Computed values

wurtzite AlN (P6_3mc, no. 186), interstitial N neighboring the H interstitial, charge +1, spin 1/2, about C1 symmetry, nucleus: H with 1 N at 1.03 Å, part of the defect, 1.92 Å from the atom with the most spin by HSE06 => principal ¹H hyperfine value (smallest in size) 2.64 MHz, principal ¹H hyperfine value (middle in size) -20.0 MHz, principal ¹H hyperfine value (largest in size) -27.9 MHz
adsorbate-free Mo(110) surface, ordered monolayer of the thiol C11H22S (R-SH → RS* + ½ H2, R = undec-10-enyl), Γ = 4.09 molecules nm⁻², 2/cell by optB88-vdW on rev-vdW-DF2 geometries (remark: this kind of calculation missed its lab check; such changes were mostly too negative; noisy by about 0.05 eV) => change in work function on coating -1.65 eV
low-density a-InGaZnO4 model with ρ = 4.75 g·cm⁻³, O atom (bonded to 1 In, 1 Ga and 1 Zn; 3.70 Å from the defect) at interstitial H (charge +1; as a hydroxyl; nearest metals Zn at 2.3 Å, Zn at 2.4 Å, In at 2.6 Å, Zn at 2.7 Å and Ga at 2.9 Å) by HSE06 on r2SCAN geometries (remark: such values missed their lab check; a learned potential made the glass) => quadrupole coupling C_Q of ¹⁷O -2.09 MHz
diamond cubic Si, Se-vacancy complex, charge -1, spin 1/2, about Cs symmetry, nucleus: Si with 4 Si at 2.37 to 2.43 Å, 2.43 Å from the atom with the most spin, mean of 2 alike by HSE06 (remark: sensitive to the k-mesh) => net spin on the atom (in its Voronoi cell) 0.065 electrons, net s spin on the atom (in its PAW sphere) 0.007 electrons, net p spin on the atom (in its PAW sphere) 0.016 electrons, net d spin on the atom (in its PAW sphere) 0.003 electrons
gaseous SnCl3I⁻, doublet, anion of: trichloroiodotin by ωB97X-D3(BJ) => zero-point energy 0.090 eV, lowest harmonic wavenumber 34 cm-1, highest harmonic wavenumber 328 cm-1
amorphous HfO2 with 6.7 OH per nm², reaction O-H* + HfCp(NMe2)3 → O-Hf(C5H5)(NMe2)2* + HNMe2 (HfCp(NMe2)3 = (cyclopentadienyl)tris(dimethylamido)hafnium) at a full inhibitor layer of butyl(dimethylamino)dimethylsilane (bound by SiMe2(nBu)(NMe2) + H* → SiC6H15* + C2H7N; 2.5 per nm²), 1.19 nm² cell, gas at 10 Pa by transition-state theory on r2SCAN+rVV10 (remark: not checked against measurements; from a constrained structure, not a true saddle; one patch of a glass that a learned potential made; with estimated vibrations) => log10 of the prefactor of the reaction from the adsorbed state in s⁻¹ (250 °C) 8.1, log10 of the rate constant of the reaction from the adsorbed state in s⁻¹ (250 °C) -52.5
gas-phase reaction Ru(C2H5)Cp(CO)2 → Ru(C2H5)Cp(CO) + CO by a collision-limit estimate on ωB97M(2)//PBE0-D3(BJ) with Lindemann falloff (remark: not checked against measurements; the bound may be far too high) => log10 of an upper bound on the rate constant in s⁻¹ (300 °C, in 100 Pa of N2) 4.7
MgO(100), starting from the clean surface, with 2.8 O per nm² each exchanged for 2 Cl, reaction O(surface) + Cl2(g) → 2 Cl(surface) + 1/2 O2(g), surface unit cell of 1.41 nm² by HSE06//r2SCAN+rVV10 (remark: not checked against measurements; a rebuilt layer, which a real surface needn't reach) => mean reaction energy (from zero up to this coverage) -0.40 eV
gaseous TiF(OH)2, name: fluorodihydroxotitanium by binary-encounter-Bethe (BEB) theory on Hartree-Fock orbitals with an ωB97M-V threshold (remark: not checked against measurements; Hartree-Fock's electronic state may differ from DFT's) => electron-impact ionization rate coefficient (Maxwellian electrons, kT = 2 eV) 1.1e-16 m³/s, electron-impact ionization rate coefficient (Maxwellian electrons, kT = 3 eV) 8.9e-16 m³/s, electron-impact ionization rate coefficient (Maxwellian electrons, kT = 5 eV) 6.6e-15 m³/s, electron-impact ionization rate coefficient (Maxwellian electrons, kT = 10 eV) 4e-14 m³/s
hydroxylated α-cristobalite SiO2(101) with 4.9 single silanols per nm², reaction O-SiCl3* + NH3 → O-SiCl2(NH2)* + HCl (co-reactant's ligand exchange; following O-H* + SiCl4 → O-SiCl3* + HCl; the grafted Si is bonded to one O of the surface), surface cell area 1.63 nm² by rev-vdW-DF2//r2SCAN+rVV10 (remark: not checked against measurements; that state lies past the path's highest saddle) => adsorption energy before reaction (negative if bound) -0.65 eV
aniline adsorbed on hydroxylated wurtzite ZnO(0001), with 5.6 bridging OH per nm², coverage 0.92 per nm², intact by r2SCAN+rVV10 (remark: not checked against measurements; the slab has an unscreened polarization field; a bond of the surface opens) => adsorption energy (negative if bound) -1.69 eV
free pair of neutral iron and xenon atoms, most stable electronic state found within the spin-unrestricted approach by scalar-relativistic r2SCAN => expectation value of S² (0.3 Å apart) 0.00, expectation value of S² (0.35 Å apart) 6.01, expectation value of S² (0.4 Å apart) 2.01, expectation value of S² (0.45 Å apart) 0.00, expectation value of S² (0.5 Å apart) 0.00, expectation value of S² (0.6 Å apart) 0.00
gas-phase reaction cyclo[CH(SiI3)CHCHCHCH] → Cp + SiI3 by ωB97M-V//PBE0-D3(BJ) (remark: not checked against measurements) => reaction enthalpy at 298 K 285.9 kJ/mol
C2H6 adsorbed on Cu(111) by r2SCAN+rVV10//rev-vdW-DF2 (remark: the same calculation in rev-vdW-DF2 missed its lab check on binding energies) => harmonic free energy of adsorption at 10 Pa (200 °C) 0.64 eV, harmonic free energy of adsorption at 10 Pa (300 °C) 0.82 eV, harmonic free energy of adsorption at 10 Pa (400 °C) 1.00 eV
Sr and Ge co-doped wurtzite AlN (12.5% and 12.5% of cation sites, respectively), cell and ions relaxed to zero stress, one Al36Sr6Ge6N48 SQS cell, single ferroelectric domain by HSE06 (remark: not checked against measurements) => piezoelectric constant e33 1.14 C/m², piezoelectric constant e31 -0.43 C/m², piezoelectric constant e15 -0.37 C/m², piezoelectric constant e31,f of a clamped film -0.80 C/m²
the reaction MoBr4* + SiH3* → MoBr3* + SiH3Br* on Si-terminated Mo3Si(110) by RPBE//rev-vdW-DF2 (remark: this method puts whole depositions too far uphill) => reaction energy (each species adsorbed separately) -0.58 eV